O on N's site with added H near the interface of Al2SiO5 on GaN(0001), 4.1 Å into the GaN from interface 1, the Ga face, (0001), of GaN against Al2SiO5 by r²SCAN (remark: one site in one model; its depth differs with its charge; the same calculation in HSE06 missed its lab check) => energy of the +2/0 transition level relative to the valence-band edge of GaN 1.79 eV
V_N–H complex near the SiO2/polar GaN interface, 1.3 Å into the GaN from interface 1, the Ga face, (0001), of GaN against SiO2 by HISS (remark: one site in one model; one charge is only metastable; the passivant doesn't stay bonded at the defect; includes a wider rearrangement of the stack; its depth differs with its charge; the same calculation in HSE06 missed its lab check) => energy of the 0/-1 transition level relative to the valence-band edge of GaN 4.96 eV, energy of the 0/-2 transition level relative to the valence-band edge of GaN 4.32 eV
near-interface Ga vacancy in a pseudomorphic Al0.25Ga0.75N/GaN(0001) heterostructure, 1.6 Å into the Al0.25Ga0.75N from interface 1, the Ga face, (0001), of GaN against Al0.25Ga0.75N, at a site bonded to 4 N by r²SCAN (remark: one site in one model; a metastable level in HSE06; a broken-symmetry spin state; the same calculation in HSE06 missed its lab check) => energy of the +1/0 transition level relative to the valence-band edge of GaN 0.01 eV
complex of one nitrogen vacancy and 2 hydrogen atoms near the interface of Si3N4 on the polar surfaces of GaN, 1.5 Å into the amorphous Si3N4 from interface 1, the Ga face, (0001), of GaN against Si3N4 by TASK (remark: one site in one model; a metastable level in HSE06; its rebonding leaves an atom further out short of a bond; the same calculation in HSE06 missed its lab check) => energy of the +1/0 transition level relative to the valence-band edge of GaN 2.95 eV, energy of the 0/-1 transition level relative to the valence-band edge of GaN 1.72 eV